Relaxed structures from a DFT study of interstitial O at the Si core of the basal 30° Shockley partial in SiC (P63mc)

They can include metastable forms and reference structures, such as a clean host or a free molecule. Learned potentials proposed many of the starting structures, and made any amorphous part.

The defect in the dipole's cell (C448OSi448, charge +1, net moment 1 μB), relaxed in r2SCAN:
897
Lattice="19.1785 -20.1684 -0.681 18.2296 20.1684 0.7312 0 0 12.3107" pbc="T T T"
Si 11.868 0.265 0.045
C 24.392 -2.778 0.141
Si 20.811 -2.196 0.129
C 15.395 -0.33 0.085
C 17.268 -17.958 0.191
Si 20.835 -17.332 0.197
C 20.887 -15.441 0.25
C 20.898 -5.35 0.242
Si 19.104 -4.728 0.227
C 19.05 -2.832 0.155
Si 15.49 -2.219 0.191
C 15.55 -15.436 0.283
Si 19.114 -14.808 0.26
C 19.141 -12.913 0.29
C 24.502 -12.926 0.316
Si 15.585 -12.288 0.323
Si 20.926 -12.289 0.292
C 15.592 -10.404 0.323
C 20.933 -10.396 0.304
Si 17.369 -9.772 0.301
Si 22.715 -9.761 0.327
C 17.362 -7.879 0.283
C 22.707 -7.857 0.321
Si 15.582 -7.261 0.297
Si 20.918 -7.243 0.285
C 15.562 -5.376 0.27
Si 13.781 -4.756 0.31
Si 24.479 -4.681 0.276
C 13.742 -2.863 0.274
Si 10.25 -2.318 0.336
C 13.804 -12.905 0.36
C 10.257 -10.391 0.424
C 26.29 -10.403 0.39
Si 12.037 -9.774 0.373
C 12.034 -7.893 0.354
Si 10.254 -7.285 0.415
Si 26.293 -7.2 0.407
C 10.25 -5.413 0.42
C 26.297 -5.257 0.384
Si 28.072 -9.77 0.458
C 28.071 -7.853 0.489
Si 8.48 -4.784 0.495
C 8.487 -2.906 0.535
C 31.677 -5.354 0.609
Si 29.898 -4.708 0.565
C 29.923 -2.808 0.643
Si 8.666 0.247 0.592
C 3.221 -2.844 0.668
Si 4.999 -2.221 0.652
Si 31.751 -2.199 0.703
C 5.073 -0.327 0.75
C 31.873 -0.302 0.837
Si 3.325 0.313 0.779
Si 35.42 0.321 0.838
Si 30.134 0.335 0.906
C 3.424 2.203 0.875
Si 7.05 2.787 0.939
C 8.847 2.114 0.99
C 30.196 2.235 1.02
Si 33.74 2.845 0.959
C 7.089 4.685 0.998
Si 5.303 5.338 0.966
Si 7.112 7.859 1.044
O 27.157 -1.969 1.065
Si 28.477 2.97 1.134
Si 10.697 5.295 1.124
Si 32.018 5.375 1.065
C 10.691 7.21 1.127
C 28.487 4.824 1.157
Si 26.708 5.424 1.232
C 26.707 7.298 1.226
Si 12.474 7.849 1.208
Si 28.487 7.906 1.168
C 12.467 9.75 1.219
Si 24.926 10.402 1.225
C 24.93 12.281 1.222
C 25 2.255 1.304
C 12.497 4.683 1.259
C 23.182 4.755 1.315
Si 16.075 5.349 1.326
Si 21.401 5.376 1.337
C 16.053 7.245 1.284
C 21.384 7.266 1.306
Si 17.827 7.877 1.304
Si 23.152 7.901 1.281
C 17.819 9.765 1.293
C 23.15 9.778 1.264
Si 14.251 10.386 1.265
Si 19.597 10.4 1.292
C 14.257 12.288 1.287
C 19.605 12.293 1.3
Si 12.478 12.917 1.257
Si 17.83 12.914 1.311
Si 23.16 12.91 1.269
C 17.855 14.804 1.343
C 23.175 14.792 1.301
Si 16.085 15.436 1.345
Si 21.412 15.432 1.339
Si 25.071 0.355 1.41
C 14.34 2.189 1.42
C 19.706 2.218 1.422
Si 12.523 2.785 1.353
Si 17.915 2.838 1.423
Si 23.221 2.87 1.362
C 17.865 4.726 1.356
C 16.134 17.333 1.405
Si 17.925 17.963 1.421
C 23.343 -0.29 1.514
Si 19.805 0.324 1.529
C 18 19.859 1.496
C 18.06 -0.321 1.571
Si 14.45 0.298 1.598
C 19.93 -17.959 1.721
Si 18.167 -17.329 1.739
C 16.394 -2.846 1.73
C 21.739 -2.817 1.689
Si 18.148 -2.209 1.683
Si 23.509 -2.17 1.681
C 12.662 -0.352 1.692
C 18.214 -15.44 1.793
Si 16.447 -14.805 1.821
Si 21.793 -14.815 1.798
C 21.819 -12.915 1.829
Si 18.252 -12.289 1.834
C 18.26 -10.401 1.839
Si 20.039 -9.767 1.839
C 14.695 -7.881 1.845
C 20.031 -7.87 1.825
Si 18.247 -7.253 1.815
C 18.226 -5.364 1.778
C 23.589 -5.324 1.817
Si 16.441 -4.739 1.79
Si 21.785 -4.714 1.774
Si 12.827 -2.234 1.806
C 16.47 -12.913 1.852
Si 12.924 -12.274 1.91
Si 23.607 -12.294 1.853
C 12.927 -10.399 1.904
C 23.611 -10.395 1.871
Si 14.703 -9.771 1.865
Si 25.396 -9.761 1.919
C 25.392 -7.844 1.929
Si 12.913 -7.266 1.881
Si 23.601 -7.227 1.863
C 12.894 -5.38 1.865
Si 11.114 -4.758 1.942
C 11.067 -2.832 1.95
Si 9.365 -9.773 1.972
C 9.363 -7.899 1.96
Si 7.59 -7.275 2.02
C 7.599 -5.4 2.044
Si 27.239 -4.719 1.972
Si 28.986 -7.25 2.051
C 29.013 -5.36 2.08
Si 5.839 -4.749 2.106
Si 7.665 -2.259 2.117
Si 32.591 -4.73 2.171
C 5.876 -2.856 2.164
C 27.415 -2.829 2.174
C 32.64 -2.829 2.242
Si 2.35 -2.208 2.218
C 7.826 -0.367 2.196
Si 29.187 -2.197 2.286
Si 34.44 -2.205 2.273
C 2.418 -0.313 2.295
Si 0.667 0.319 2.318
Si 6.025 0.287 2.278
Si 27.629 0.519 2.329
C 34.522 -0.308 2.367
Si 32.768 0.326 2.4
C 6.125 2.175 2.446
Si 4.344 2.82 2.431
C 29.278 -0.309 2.46
C 32.844 2.216 2.493
C 4.394 4.713 2.489
Si 9.78 2.726 2.62
Si 31.096 2.861 2.557
C 9.791 4.645 2.627
C 31.124 4.748 2.609
Si 8 5.308 2.561
C 8.008 7.221 2.588
C 27.621 2.348 2.698
Si 29.371 5.419 2.686
C 29.376 7.293 2.699
Si 9.793 7.846 2.656
C 9.79 9.752 2.685
Si 25.856 2.919 2.811
C 25.829 4.789 2.789
Si 13.394 5.327 2.8
Si 24.053 5.4 2.837
C 13.376 7.229 2.762
C 18.721 7.255 2.849
C 24.044 7.282 2.816
Si 15.155 7.863 2.812
Si 20.493 7.886 2.844
Si 25.817 7.906 2.772
C 15.146 9.756 2.809
C 20.487 9.771 2.829
C 25.816 9.778 2.756
Si 11.577 10.381 2.752
Si 16.927 10.393 2.83
Si 22.262 10.405 2.808
C 11.585 12.283 2.782
C 16.936 12.29 2.845
C 22.269 12.291 2.811
Si 15.158 12.911 2.836
Si 20.497 12.916 2.84
C 11.606 2.135 2.895
C 22.358 2.232 2.921
Si 15.237 2.824 2.947
Si 20.574 2.85 2.946
C 15.19 4.713 2.866
C 20.527 4.737 2.888
Si 18.743 5.362 2.887
C 15.185 14.804 2.87
C 20.519 14.802 2.872
Si 18.752 15.435 2.891
C 18.797 17.33 2.949
C 26.06 -0.276 2.991
Si 22.45 0.34 3.037
C 17.036 2.206 2.97
C 15.403 -0.334 3.128
C 20.706 -0.31 3.088
Si 17.147 0.311 3.084
C 19.053 -2.832 3.234
Si 20.816 -2.198 3.207
C 17.269 -17.958 3.269
Si 20.836 -17.333 3.272
C 20.887 -15.442 3.327
Si 19.114 -14.809 3.337
C 15.563 -5.376 3.344
C 20.899 -5.352 3.318
Si 19.105 -4.728 3.305
C 13.742 -2.867 3.33
C 24.467 -2.795 3.26
Si 15.49 -2.222 3.255
Si 11.79 0.254 3.293
C 15.552 -15.435 3.36
C 13.806 -12.905 3.438
C 19.141 -12.914 3.368
C 24.499 -12.924 3.394
Si 15.586 -12.288 3.398
Si 20.926 -12.29 3.369
C 15.592 -10.404 3.398
C 20.933 -10.397 3.38
Si 12.037 -9.774 3.449
Si 17.369 -9.772 3.378
Si 22.715 -9.764 3.403
C 12.034 -7.893 3.431
C 17.362 -7.879 3.359
C 22.708 -7.86 3.396
Si 15.583 -7.261 3.374
Si 20.919 -7.244 3.362
Si 13.782 -4.758 3.382
Si 24.489 -4.7 3.36
Si 26.255 -2.14 3.414
C 10.257 -10.39 3.502
C 26.288 -10.406 3.467
Si 28.074 -9.779 3.537
Si 10.253 -7.286 3.483
Si 26.289 -7.233 3.49
C 10.248 -5.416 3.49
C 26.29 -5.33 3.471
C 28.073 -7.869 3.568
Si 8.477 -4.79 3.584
C 8.474 -2.917 3.646
Si 10.228 -2.316 3.597
C 31.696 -5.367 3.692
Si 29.928 -4.728 3.658
C 3.221 -2.844 3.74
Si 5 -2.221 3.721
C 30.035 -2.832 3.787
Si 31.805 -2.198 3.816
C 5.082 -0.326 3.793
Si 3.329 0.312 3.836
Si 8.592 0.262 3.841
C 31.874 -0.298 3.938
Si 35.426 0.32 3.918
C 3.427 2.202 3.949
Si 30.127 0.355 3.989
Si 7.035 2.802 4.024
Si 33.743 2.846 4.036
Si 5.299 5.342 4.044
C 8.812 2.138 4.086
C 30.212 2.238 4.106
C 7.081 4.695 4.077
Si 32.02 5.376 4.141
Si 7.111 7.857 4.121
C 10.217 -0.507 4.159
Si 28.487 2.928 4.208
C 28.485 4.797 4.238
Si 10.699 5.295 4.198
C 10.691 7.209 4.204
Si 28.487 7.908 4.246
C 12.502 4.687 4.33
Si 26.712 5.418 4.308
C 26.71 7.294 4.304
Si 12.474 7.847 4.287
C 12.469 9.746 4.3
C 23.15 9.777 4.341
Si 14.254 10.383 4.344
Si 24.927 10.403 4.301
C 24.93 12.283 4.298
Si 12.486 12.908 4.336
Si 23.16 12.911 4.344
C 25.002 2.262 4.379
Si 12.535 2.795 4.424
Si 23.22 2.871 4.436
C 17.863 4.725 4.433
C 23.183 4.755 4.392
Si 16.074 5.348 4.404
Si 21.402 5.376 4.414
C 16.052 7.244 4.362
C 21.384 7.266 4.384
Si 17.827 7.876 4.381
Si 23.153 7.9 4.357
C 17.819 9.764 4.371
Si 19.597 10.4 4.37
C 14.263 12.283 4.367
C 19.606 12.292 4.378
Si 17.831 12.914 4.389
C 17.857 14.803 4.422
C 23.176 14.793 4.374
Si 16.088 15.435 4.424
Si 21.412 15.432 4.414
Si 25.117 0.378 4.483
C 14.356 2.191 4.492
C 19.702 2.216 4.498
Si 17.911 2.836 4.5
C 16.138 17.332 4.486
Si 17.928 17.963 4.5
C 18.04 -0.32 4.649
C 23.377 -0.291 4.587
Si 19.793 0.322 4.606
C 18.003 19.858 4.577
C 12.846 -0.367 4.748
Si 14.534 0.297 4.659
C 19.933 -17.96 4.799
Si 18.169 -17.33 4.817
Si 21.785 -4.719 4.85
C 16.382 -2.842 4.807
C 21.738 -2.82 4.765
Si 18.141 -2.209 4.758
Si 23.507 -2.181 4.756
C 18.215 -15.44 4.871
Si 16.448 -14.805 4.9
Si 21.789 -14.812 4.877
C 16.47 -12.913 4.93
C 21.816 -12.915 4.907
Si 18.252 -12.29 4.911
Si 23.605 -12.297 4.931
C 18.259 -10.402 4.916
C 23.608 -10.399 4.95
Si 14.708 -9.777 4.942
Si 20.038 -9.768 4.916
C 14.706 -7.894 4.922
C 20.03 -7.871 4.901
Si 18.246 -7.253 4.892
Si 23.599 -7.236 4.941
C 12.928 -5.419 4.942
C 18.222 -5.364 4.855
C 23.586 -5.338 4.895
Si 16.435 -4.738 4.868
Si 12.872 -2.261 4.879
Si 12.925 -12.274 4.987
C 12.928 -10.398 4.981
Si 9.366 -9.768 5.05
Si 25.393 -9.77 4.999
C 9.366 -7.89 5.038
C 25.387 -7.861 5.011
Si 12.93 -7.286 4.958
Si 11.154 -4.837 5.016
Si 27.198 -4.684 5.015
C 11.167 -3.009 5.019
C 27.218 -2.755 4.974
Si 7.589 -7.276 5.099
Si 28.971 -7.241 5.125
C 7.591 -5.405 5.125
C 28.984 -5.333 5.152
Si 5.83 -4.755 5.184
C 5.844 -2.869 5.244
Si 7.602 -2.251 5.199
Si 32.601 -4.732 5.254
C 32.672 -2.834 5.338
Si 2.357 -2.209 5.296
Si 29.05 -2.177 5.259
C 7.614 -0.358 5.296
Si 34.456 -2.204 5.361
C 2.438 -0.313 5.372
C 34.531 -0.307 5.448
Si 0.677 0.317 5.396
Si 5.928 0.303 5.37
C 29.177 -0.274 5.499
Si 32.782 0.332 5.475
C 6.1 2.188 5.526
Si 4.333 2.831 5.511
C 32.851 2.22 5.574
Si 31.106 2.868 5.634
C 4.387 4.72 5.567
Si 8.002 5.308 5.638
Si 9.799 2.739 5.687
C 9.796 4.652 5.704
C 31.127 4.751 5.687
C 8.008 7.22 5.666
Si 9.794 7.843 5.735
C 27.595 2.358 5.774
Si 29.374 5.421 5.756
C 13.375 7.226 5.842
C 29.377 7.294 5.773
Si 25.817 7.909 5.847
C 9.79 9.749 5.765
C 25.817 9.781 5.832
Si 11.573 10.384 5.83
C 10.243 -0.516 5.898
Si 25.829 2.934 5.89
C 15.188 4.712 5.947
C 25.824 4.797 5.868
Si 13.392 5.324 5.881
Si 24.049 5.405 5.914
C 18.721 7.256 5.926
C 24.043 7.286 5.894
Si 15.154 7.863 5.89
Si 20.492 7.887 5.921
C 15.146 9.755 5.889
C 20.487 9.772 5.906
Si 16.928 10.392 5.909
Si 22.263 10.405 5.885
C 11.576 12.292 5.859
C 16.937 12.288 5.924
C 22.27 12.293 5.888
Si 15.161 12.909 5.915
Si 20.498 12.916 5.918
Si 27.615 0.548 5.99
C 11.637 2.153 5.955
C 22.356 2.233 5.994
Si 15.232 2.823 6.027
Si 20.571 2.851 6.02
C 20.527 4.738 5.965
Si 18.742 5.363 5.963
C 15.191 14.802 5.95
C 20.521 14.803 5.95
Si 18.754 15.436 5.97
C 18.801 17.331 6.029
C 25.99 -0.28 6.076
Si 22.45 0.34 6.102
C 17.032 2.206 6.051
C 15.392 -0.33 6.238
C 20.705 -0.31 6.156
Si 11.867 0.264 6.2
Si 17.14 0.312 6.179
C 17.27 -17.957 6.349
C 19.049 -2.833 6.308
C 24.438 -2.799 6.337
Si 15.488 -2.219 6.344
Si 20.811 -2.199 6.279
Si 20.835 -17.332 6.352
C 15.552 -15.435 6.439
C 20.886 -15.442 6.405
Si 19.114 -14.809 6.415
C 19.14 -12.914 6.446
Si 20.925 -12.291 6.447
C 17.362 -7.879 6.438
Si 20.917 -7.246 6.439
C 15.562 -5.376 6.424
C 20.896 -5.353 6.394
Si 19.103 -4.729 6.381
Si 24.474 -4.704 6.436
C 13.741 -2.863 6.428
Si 26.221 -2.16 6.388
C 13.805 -12.904 6.516
C 24.501 -12.928 6.472
Si 15.586 -12.287 6.478
C 15.593 -10.404 6.478
C 20.931 -10.398 6.459
C 26.288 -10.409 6.547
Si 12.038 -9.773 6.528
Si 17.369 -9.772 6.456
Si 22.713 -9.766 6.481
C 12.034 -7.892 6.509
C 22.705 -7.863 6.475
Si 15.582 -7.261 6.452
C 26.278 -5.316 6.531
Si 13.781 -4.756 6.465
Si 10.249 -2.318 6.491
C 10.258 -10.39 6.579
Si 28.072 -9.776 6.614
C 28.068 -7.862 6.644
Si 10.254 -7.284 6.571
Si 26.283 -7.228 6.559
C 10.25 -5.413 6.575
Si 8.48 -4.784 6.65
Si 29.904 -4.709 6.719
C 8.486 -2.906 6.691
Si 8.666 0.247 6.747
C 31.68 -5.353 6.765
C 3.221 -2.844 6.824
C 29.951 -2.805 6.793
Si 4.999 -2.221 6.807
Si 31.767 -2.199 6.865
C 5.073 -0.327 6.905
Si 3.325 0.313 6.935
C 31.873 -0.299 6.996
Si 35.425 0.322 6.998
C 3.424 2.203 7.031
Si 30.148 0.356 7.057
C 8.847 2.114 7.145
Si 7.05 2.787 7.095
Si 33.744 2.847 7.117
Si 5.303 5.337 7.122
C 30.205 2.244 7.176
C 7.089 4.684 7.153
Si 32.02 5.377 7.221
Si 7.112 7.856 7.2
Si 28.492 2.971 7.291
C 28.486 4.819 7.311
Si 10.697 5.294 7.28
C 10.691 7.209 7.284
Si 28.488 7.909 7.322
C 12.497 4.682 7.415
Si 26.708 5.43 7.385
C 16.052 7.245 7.44
C 26.709 7.301 7.38
Si 12.473 7.849 7.365
Si 23.152 7.902 7.435
C 12.467 9.75 7.378
C 17.819 9.765 7.449
C 23.15 9.779 7.418
Si 14.251 10.386 7.421
Si 19.597 10.4 7.447
Si 24.926 10.402 7.38
C 14.257 12.288 7.443
C 24.93 12.282 7.377
Si 12.477 12.917 7.413
Si 23.16 12.91 7.424
C 24.988 2.266 7.455
Si 12.523 2.785 7.508
Si 23.207 2.877 7.514
C 17.863 4.727 7.51
C 23.178 4.76 7.469
Si 16.074 5.35 7.482
Si 21.398 5.379 7.492
C 21.383 7.268 7.462
Si 17.827 7.877 7.459
C 19.606 12.293 7.456
Si 17.831 12.914 7.467
C 17.858 14.804 7.501
C 23.176 14.792 7.457
Si 16.09 15.436 7.504
Si 21.412 15.432 7.495
Si 25.058 0.378 7.576
C 14.34 2.189 7.575
C 19.7 2.218 7.573
Si 17.911 2.839 7.576
C 16.144 17.332 7.571
Si 17.931 17.963 7.581
C 18.052 -0.321 7.721
C 23.34 -0.291 7.666
Si 19.794 0.324 7.677
C 18.004 19.859 7.655
C 21.721 -2.821 7.84
Si 18.142 -2.21 7.834
Si 23.485 -2.181 7.827
C 12.662 -0.352 7.848
Si 14.45 0.298 7.752
C 19.931 -17.959 7.878
Si 18.168 -17.328 7.896
C 18.215 -15.439 7.949
C 18.225 -5.365 7.932
Si 16.439 -4.74 7.945
Si 21.777 -4.719 7.927
C 16.39 -2.847 7.883
Si 16.448 -14.804 7.978
Si 21.792 -14.815 7.954
C 16.47 -12.913 8.008
C 21.818 -12.916 7.985
Si 18.252 -12.29 7.989
Si 23.606 -12.296 8.008
C 18.26 -10.402 7.994
C 23.609 -10.398 8.027
Si 14.703 -9.771 8.02
Si 20.039 -9.768 7.994
C 14.695 -7.881 8
C 20.03 -7.872 7.98
Si 12.914 -7.265 8.036
Si 18.247 -7.253 7.97
Si 23.595 -7.235 8.019
C 12.895 -5.38 8.02
C 23.577 -5.336 7.973
C 27.202 -2.733 7.955
Si 12.827 -2.234 7.961
Si 12.925 -12.274 8.065
C 12.928 -10.398 8.059
Si 9.365 -9.772 8.127
Si 25.392 -9.766 8.075
C 9.363 -7.898 8.115
C 25.385 -7.855 8.085
Si 11.114 -4.758 8.097
Si 27.187 -4.671 8.069
C 11.067 -2.832 8.105
Si 7.59 -7.274 8.176
Si 28.967 -7.23 8.201
C 7.599 -5.4 8.2
C 28.975 -5.319 8.222
Si 5.84 -4.749 8.261
Si 32.586 -4.725 8.329
C 5.877 -2.856 8.32
Si 7.665 -2.259 8.273
Si 29.037 -2.177 8.314
C 32.634 -2.826 8.402
Si 2.351 -2.208 8.376
Si 34.437 -2.203 8.433
C 7.826 -0.367 8.351
Si 6.025 0.287 8.434
C 2.42 -0.313 8.452
C 34.517 -0.306 8.524
Si 0.669 0.319 8.475
C 29.218 -0.285 8.572
Si 32.763 0.331 8.559
Si 27.599 0.557 8.632
C 6.125 2.175 8.601
Si 4.344 2.82 8.587
C 4.394 4.713 8.645
C 32.844 2.219 8.651
Si 31.098 2.867 8.719
Si 8.001 5.308 8.717
C 8.008 7.22 8.745
C 27.6 2.366 8.845
Si 9.78 2.726 8.775
C 9.791 4.645 8.783
C 31.124 4.751 8.765
Si 29.371 5.422 8.842
Si 9.793 7.846 8.813
C 9.788 9.753 8.842
C 25.825 4.808 8.94
C 13.376 7.23 8.919
C 29.375 7.295 8.852
Si 25.816 7.909 8.927
C 25.816 9.78 8.91
Si 11.571 10.389 8.907
C 11.571 12.299 8.936
Si 25.829 2.95 8.961
C 15.19 4.713 9.022
C 20.522 4.741 9.043
Si 13.394 5.328 8.956
Si 18.74 5.364 9.041
Si 24.046 5.41 8.992
C 18.72 7.257 9.004
C 24.041 7.289 8.971
Si 15.154 7.865 8.968
Si 20.491 7.889 8.999
C 15.145 9.758 8.966
C 20.486 9.773 8.984
Si 16.927 10.394 8.986
Si 22.262 10.405 8.963
C 16.934 12.291 9.001
C 22.269 12.292 8.966
Si 15.155 12.913 8.992
Si 20.497 12.916 8.996
C 15.181 14.807 9.026
C 20.52 14.802 9.028
Si 18.754 15.436 9.049
C 26.022 -0.242 9.125
C 11.606 2.135 9.051
C 17.036 2.206 9.126
C 22.344 2.239 9.07
Si 15.236 2.824 9.103
Si 20.564 2.855 9.098
C 18.8 17.33 9.109
C 20.684 -0.309 9.232
Si 17.145 0.311 9.238
Si 22.418 0.346 9.179
C 15.402 -0.335 9.283
C 17.268 -17.957 9.425
Si 20.837 -17.333 9.428
C 19.04 -2.834 9.386
C 24.426 -2.784 9.394
Si 15.489 -2.223 9.41
Si 20.795 -2.197 9.353
Si 26.211 -2.134 9.374
Si 11.791 0.254 9.449
C 15.551 -15.435 9.516
C 20.887 -15.442 9.483
Si 19.114 -14.809 9.493
C 19.141 -12.913 9.523
C 24.499 -12.923 9.549
Si 20.926 -12.29 9.525
C 20.932 -10.397 9.537
Si 17.369 -9.772 9.534
C 17.362 -7.879 9.515
Si 15.583 -7.261 9.53
Si 20.917 -7.245 9.518
C 15.563 -5.376 9.499
C 20.895 -5.353 9.474
Si 13.782 -4.758 9.537
Si 19.1 -4.729 9.46
Si 24.47 -4.695 9.507
C 13.742 -2.867 9.486
C 13.805 -12.904 9.594
Si 15.586 -12.287 9.554
C 15.592 -10.404 9.553
C 26.288 -10.402 9.625
Si 12.037 -9.773 9.604
Si 22.714 -9.764 9.56
C 12.034 -7.893 9.587
C 22.706 -7.861 9.555
Si 10.254 -7.286 9.639
Si 26.282 -7.218 9.631
C 10.249 -5.416 9.646
C 26.273 -5.308 9.596
C 10.257 -10.389 9.657
Si 28.072 -9.77 9.691
C 28.066 -7.855 9.72
Si 8.477 -4.79 9.739
C 31.67 -5.348 9.842
Si 29.892 -4.696 9.797
C 8.474 -2.917 9.801
Si 10.229 -2.316 9.752
C 3.222 -2.844 9.896
C 29.92 -2.792 9.874
Si 5.001 -2.221 9.877
Si 31.739 -2.191 9.943
C 5.082 -0.326 9.949
Si 3.33 0.312 9.992
Si 8.593 0.262 9.997
C 31.84 -0.293 10.08
Si 35.422 0.321 10.074
C 3.427 2.202 10.105
Si 30.091 0.364 10.161
C 8.812 2.138 10.242
Si 7.036 2.802 10.18
Si 33.741 2.847 10.194
C 7.081 4.695 10.233
Si 5.3 5.343 10.2
C 10.217 -0.507 10.315
C 30.196 2.245 10.255
Si 32.019 5.376 10.299
Si 7.111 7.859 10.278
Si 28.472 2.94 10.382
C 28.481 4.806 10.388
Si 10.699 5.295 10.354
C 10.691 7.211 10.359
Si 12.473 7.851 10.442
Si 28.486 7.91 10.401
C 24.975 2.309 10.511
C 12.502 4.687 10.485
C 23.172 4.77 10.545
Si 26.707 5.425 10.466
C 16.052 7.245 10.518
C 21.381 7.272 10.539
C 26.708 7.299 10.459
Si 17.826 7.877 10.537
Si 23.151 7.903 10.513
C 12.466 9.753 10.455
C 17.819 9.766 10.527
C 23.15 9.78 10.496
Si 14.25 10.389 10.499
Si 19.597 10.401 10.525
Si 24.927 10.403 10.457
C 14.253 12.291 10.521
C 19.605 12.293 10.534
C 24.93 12.283 10.453
Si 12.473 12.922 10.49
Si 17.83 12.915 10.545
Si 23.16 12.911 10.5
C 23.176 14.793 10.53
Si 25.044 0.443 10.593
C 14.357 2.191 10.648
Si 12.536 2.795 10.58
Si 23.201 2.892 10.585
C 17.862 4.726 10.589
Si 16.073 5.348 10.56
Si 21.395 5.384 10.569
C 17.855 14.805 10.578
Si 16.085 15.437 10.58
Si 21.413 15.432 10.57
C 16.134 17.333 10.643
C 23.328 -0.274 10.71
C 19.701 2.218 10.655
Si 17.91 2.837 10.656
Si 17.926 17.963 10.656
C 18.001 19.859 10.733
C 18.038 -0.319 10.805
Si 14.535 0.297 10.815
Si 19.789 0.323 10.761
C 21.709 -2.818 10.909
C 27.154 -2.726 10.928
Si 18.138 -2.208 10.915
Si 23.455 -2.163 10.875
C 12.847 -0.367 10.904
C 19.933 -17.96 10.954
Si 18.168 -17.329 10.973
C 18.215 -15.44 11.026
Si 21.79 -14.811 11.032
Si 18.245 -7.252 11.049
C 18.222 -5.363 11.012
Si 16.435 -4.737 11.024
Si 21.779 -4.716 11.004
C 16.381 -2.843 10.964
Si 12.873 -2.261 11.035
Si 16.447 -14.805 11.056
C 16.47 -12.912 11.086
C 21.818 -12.912 11.063
Si 12.924 -12.273 11.142
Si 18.252 -12.289 11.067
Si 23.607 -12.293 11.087
C 12.928 -10.397 11.137
C 18.259 -10.401 11.072
C 23.611 -10.393 11.106
Si 14.708 -9.777 11.098
Si 20.038 -9.768 11.072
C 14.706 -7.894 11.078
C 20.03 -7.87 11.058
Si 12.931 -7.286 11.114
Si 23.598 -7.228 11.097
C 12.928 -5.419 11.098
C 23.584 -5.329 11.052
Si 27.175 -4.644 11.131
Si 9.366 -9.769 11.205
Si 25.396 -9.758 11.155
C 9.366 -7.89 11.194
C 25.392 -7.838 11.167
Si 11.154 -4.837 11.172
C 11.167 -3.008 11.175
Si 7.589 -7.276 11.255
Si 28.963 -7.222 11.277
C 7.591 -5.405 11.28
C 28.965 -5.308 11.298
Si 5.83 -4.755 11.339
Si 32.584 -4.727 11.403
C 5.844 -2.869 11.4
Si 7.603 -2.251 11.355
Si 28.979 -2.145 11.41
C 32.631 -2.829 11.471
Si 2.357 -2.208 11.452
Si 34.433 -2.203 11.506
C 7.614 -0.357 11.451
C 2.437 -0.313 11.527
Si 5.929 0.303 11.525
C 34.518 -0.307 11.595
Si 0.676 0.318 11.551
Si 32.766 0.33 11.627
C 29.142 -0.258 11.657
C 6.1 2.189 11.682
C 32.842 2.219 11.726
Si 4.333 2.832 11.667
C 4.388 4.721 11.723
Si 9.799 2.739 11.843
Si 31.094 2.864 11.793
C 31.123 4.749 11.842
Si 8.002 5.309 11.794
C 8.008 7.222 11.822
C 27.584 2.379 11.919
C 9.796 4.652 11.859
Si 29.37 5.422 11.913
C 29.375 7.295 11.927
Si 9.794 7.847 11.89
C 9.788 9.755 11.919
Si 25.828 2.939 12.039
C 25.817 4.804 12.023
Si 13.392 5.324 12.036
C 13.375 7.227 11.996
C 24.04 7.289 12.049
Si 15.154 7.864 12.045
Si 25.816 7.91 12.005
C 15.145 9.758 12.042
C 25.816 9.781 11.988
Si 11.57 10.391 11.984
Si 22.262 10.406 12.041
C 11.568 12.303 12.014
C 22.27 12.293 12.043
C 10.244 -0.516 12.054
C 25.878 -0.177 12.088
C 11.637 2.153 12.11
C 15.189 4.712 12.103
C 20.526 4.739 12.121
Si 18.742 5.363 12.12
Si 24.045 5.409 12.07
C 18.721 7.256 12.082
Si 20.492 7.889 12.077
C 20.487 9.773 12.062
Si 16.926 10.394 12.063
C 16.934 12.291 12.078
Si 15.156 12.913 12.069
Si 20.498 12.917 12.073
C 15.18 14.807 12.102
C 20.52 14.803 12.105
Si 18.753 15.436 12.125
Si 26.045 -1.999 12.19
C 17.034 2.207 12.209
C 22.358 2.238 12.151
Si 15.233 2.823 12.184
Si 20.573 2.853 12.178
C 18.8 17.331 12.183
C 20.703 -0.308 12.313
Si 17.143 0.312 12.338
Si 22.445 0.345 12.255
Si 27.565 0.561 12.27
